Computed values

formula; symmetry; system; method; remark; result
Na₂NiScO₄; P1̄, no. 2; -; r2SCAN; -; "shear modulus 78 GPa; Young's modulus E 191 GPa"
CaLa3Mg5; P63/mmc; -; r2SCAN; -; formation energy per atom 0.02 eV per atom
NaMgScTe₃; R3m, no. 160; -; r²SCAN+rVV10; -; theoretical band-gap energy 0.72 eV
EuTiCr3As5; Pnma; -; r2SCAN; -; magnetization M 0.00 μ_B/atom
Ba₄CaScRuMoO₁₂; Pmmn, no. 59; -; r²SCAN+U+rVV10; -; magnetization M 0.00 μ_B/atom
KRuO3; R-3; -; HSE06; -; theoretical band-gap energy 2.20 eV
Mn₃Pd; P4/mmm, no. 123; -; r2SCAN; the magnetic order is undecided; "maximum atomic magnetic moment μ_max 3.97 μB; magnetisation μ_0M 0.30 T; magnitude of the spin polarization at the Fermi level 7 %; magnetic energy difference ΔE = E_other − E_FM (lowest-energy other order) -243 meV per magnetic atom"
FrDy2AlO5; P21/c; -; r2SCAN; -; formation energy per atom -3.31 eV per atom
CoPd5Ge2Si; Amm2; -; r2SCAN; -; "maximum atomic magnetic moment μ_max 1.72 μB; magnetisation μ_0M 0.00 T; magnitude of the spin polarization at the Fermi level 0.00 %; magnetic energy difference ΔE = E_other − E_FM (lowest-energy other order) -8 meV per magnetic atom"
Mn3Co4Pt; P-6m2; no spin; r2SCAN; -; formation energy per atom 0.38 eV per atom
lithium iron(III) diphosphate; P1̄, no. 2; -; r²SCAN+U; -; "shear modulus 85 GPa; Young's modulus E 211 GPa"
Sc₂Be₃C₃; P6₃/mmc, no. 194; -; r²SCAN+rVV10; -; formation energy per atom -0.52 eV per atom